Computed values

Ta2NbW2C5 (C2/m, No. 12), +1.5% [001] uniaxial strain
functional: PET-OMAD-S (machine-learned potential)
energy relative to the unstrained cell: 1.743 meV/atom
uniaxial stress, positive in tension: 3.609 GPa

ZrTi3O8 (C222, No. 21), -0.8% [001] uniaxial strain
functional: rigid-ion Morse (force field)
energy relative to the unstrained cell: 0.550 meV/atom
uniaxial stress, positive in tension: -1.761 GPa

WSSe (Cm, No. 8), -1.5% [010] uniaxial strain
functional: PET-OMAD-S+D3(BJ) (machine-learned potential)
energy relative to the unstrained cell: 3.033 meV/atom
uniaxial stress, positive in tension: -3.562 GPa

CrTiCN (Pmmm, No. 47), ε_biax = +2.4% in the (001) plane
functional: PET-OMat-S (machine-learned potential)
energy relative to the unstrained cell: 16.99 meV/atom
mean in-plane stress, positive in tension: 11.70 GPa